1. U3ReO12 (Im-3m): GAM largest spin moment on one atom 0.412 μB
2. Ca$_5$Bi$_3$ (P6$_3$/mcm), Cd-on-Bi substitution (Cd$_{\mathrm{Bi}}$), 1-in-12 replacement: DFT (PBEsol) density of states within about 0.4 eV of the Fermi level 0.390 states/eV per atom
3. SrScP (P4/nmm), B-on-P substitution (B$_{\mathrm{P}}$), 1-in-8 replacement: TM (remark: doubtful: it includes the strain energy of another functional's geometry) substitution energy 3.1 eV
4. Ru$_2$CoCu(11$\bar{2}$0) slab (P$\bar{6}$m2), d$_{slab}$ = 5.2 Å: HSEsol work function 4.5 eV
5. FrGaS2 (C2/c), (100) surface, 10.3 Å film: TASK theoretical smallest direct gap 4.160 eV
6. La$_2$STe$_2$(110) slab (Cmc2$_1$), d$_{slab}$ = 8.7 Å: PBEsol+D3(BJ) ionization energy 4.9 eV
7. CaMgYZn(110) slab (P4mm), d$_{slab}$ = 10.1 Å: PET-OMAD-S (machine-learned potential) surface energy 0.8 J/m2
8. Mg4CuZn (I422), (100) surface, 6.5 Å film: HSE12s (remark: doubtful) density of states within about 0.2 eV of the Fermi level 0.357 states/eV per atom